Simulation summary

formula, space group, functional, result
Rb2PdCl4, P4/mmm, r2SCAN+rVV10, mean net atomic charge of Rb from Bader analysis 0.86 e; mean net atomic charge of Pd from Bader analysis 0.64 e; mean net atomic charge of Cl from Bader analysis -0.59 e
rhombohedral MgAg6F12, R-3, r2SCAN, mean net atomic charge of Ag from Bader analysis 1.14 e; mean net atomic charge of Mg from Bader analysis 1.80 e; mean net atomic charge of F from Bader analysis -0.72 e
monoclinic Rh2Ti2SbAs, Pm, r2SCAN, mean net atomic charge of Ti from Bader analysis 1.49 e; mean net atomic charge of Rh from Bader analysis -1.14 e; mean net atomic charge of Sb from Bader analysis -0.16 e; mean net atomic charge of As from Bader analysis -0.53 e
tetragonal SnAu4Cu4, I4/m, r2SCAN, mean net atomic charge of Cu from Bader analysis 0.23 e; mean net atomic charge of Au from Bader analysis -0.41 e; mean net atomic charge of Sn from Bader analysis 0.69 e
monoclinic C6H12O4·H2O, C2, r2SCAN+rVV10, mean net atomic charge of C from Bader analysis 0.34 e; mean net atomic charge of H from Bader analysis 0.29 e; mean net atomic charge of O from Bader analysis -1.22 e
tetragonal Ir2DySi2, P4/nmm, r2SCAN, mean net atomic charge of Dy from Bader analysis 1.73 e; mean net atomic charge of Ir from Bader analysis -2.03 e; mean net atomic charge of Si from Bader analysis 1.16 e
tetragonal SnZn2AuSr, I4mm, r2SCAN, mean net atomic charge of Sr from Bader analysis 1.42 e; mean net atomic charge of Au from Bader analysis -1.14 e; mean net atomic charge of Zn from Bader analysis 0.13 e; mean net atomic charge of Sn from Bader analysis -0.55 e
NaY(CO3)2, C2/c, r2SCAN, mean net atomic charge of Na from Bader analysis 0.91 e; mean net atomic charge of Y from Bader analysis 2.34 e; mean net atomic charge of C from Bader analysis 2.38 e; mean net atomic charge of O from Bader analysis -1.34 e
tetragonal TiSmGe, I4/mmm, r2SCAN, mean net atomic charge of Sm from Bader analysis 1.30 e; mean net atomic charge of Ti from Bader analysis 0.75 e; mean net atomic charge of Ge from Bader analysis -2.05 e
trigonal ZnGeTeO6, P-31c, r2SCAN, mean net atomic charge of Zn from Bader analysis 1.47 e; mean net atomic charge of Ge from Bader analysis 2.54 e; mean net atomic charge of Te from Bader analysis 3.44 e; mean net atomic charge of O from Bader analysis -1.24 e
hexagonal Mn12Y2P7, P-6, r2SCAN, mean net atomic charge of Y from Bader analysis 1.68 e; mean net atomic charge of Mn from Bader analysis 0.58 e; mean net atomic charge of P from Bader analysis -1.47 e
orthorhombic GaYLaGe, Amm2, r2SCAN, mean net atomic charge of La from Bader analysis 1.24 e; mean net atomic charge of Y from Bader analysis 1.54 e; mean net atomic charge of Ga from Bader analysis -1.14 e; mean net atomic charge of Ge from Bader analysis -1.64 e
monoclinic Ga5Ag13, Pm, r2SCAN, mean net atomic charge of Ag from Bader analysis -0.09 e; mean net atomic charge of Ga from Bader analysis 0.22 e
RbVCl3, P63/mmc, r2SCAN+U+rVV10, mean net atomic charge of Rb from Bader analysis 0.89 e; mean net atomic charge of V from Bader analysis 1.41 e; mean net atomic charge of Cl from Bader analysis -0.77 e
Y6BTe5, C2/m, r2SCAN+rVV10, mean net atomic charge of Y from Bader analysis 1.66 e; mean net atomic charge of B from Bader analysis -2.62 e; mean net atomic charge of Te from Bader analysis -1.47 e
HfPt5Zn4, P4/mmm, r2SCAN, mean net atomic charge of Hf from Bader analysis 1.81 e; mean net atomic charge of Pt from Bader analysis -0.89 e; mean net atomic charge of Zn from Bader analysis 0.66 e
hexagonal Sn2Al3IrY3, P-62m, r2SCAN, mean net atomic charge of Y from Bader analysis 1.59 e; mean net atomic charge of Ir from Bader analysis -4.13 e; mean net atomic charge of Al from Bader analysis 1.16 e; mean net atomic charge of Sn from Bader analysis -2.07 e
monoclinic GaInZn2O5, Cm, r2SCAN, mean net atomic charge of Zn from Bader analysis 1.32 e; mean net atomic charge of In from Bader analysis 1.95 e; mean net atomic charge of Ga from Bader analysis 1.94 e; mean net atomic charge of O from Bader analysis -1.31 e
triclinic Mn6MgBa10O24F2, P1, r2SCAN+U, mean net atomic charge of Ba from Bader analysis 1.64 e; mean net atomic charge of Mg from Bader analysis 1.73 e; mean net atomic charge of Mn from Bader analysis 1.90 e; mean net atomic charge of O from Bader analysis -1.16 e; mean net atomic charge of F from Bader analysis -0.88 e
Hf3VIn2C2, P3m1, r2SCAN, mean net atomic charge of Hf from Bader analysis 1.60 e; mean net atomic charge of V from Bader analysis 1.19 e; mean net atomic charge of In from Bader analysis -0.82 e; mean net atomic charge of C from Bader analysis -2.18 e
KAgPuBr6, P-31c, r2SCAN+U, mean net atomic charge of K from Bader analysis 0.87 e; mean net atomic charge of Ag from Bader analysis 0.56 e; mean net atomic charge of Pu from Bader analysis 2.13 e; mean net atomic charge of Br from Bader analysis -0.59 e
cubic YRbFr2Cl6, Fm-3m, r2SCAN+rVV10, mean net atomic charge of Fr from Bader analysis 0.91 e; mean net atomic charge of Rb from Bader analysis 0.85 e; mean net atomic charge of Y from Bader analysis 2.17 e; mean net atomic charge of Cl from Bader analysis -0.81 e
orthorhombic MoSc3O7, C2221, r2SCAN+U, mean net atomic charge of Sc from Bader analysis 2.13 e; mean net atomic charge of Mo from Bader analysis 2.70 e; mean net atomic charge of O from Bader analysis -1.30 e
orthorhombic Ga6CuNi5, Cmmm, r2SCAN, mean net atomic charge of Ni from Bader analysis -0.35 e; mean net atomic charge of Cu from Bader analysis -0.16 e; mean net atomic charge of Ga from Bader analysis 0.32 e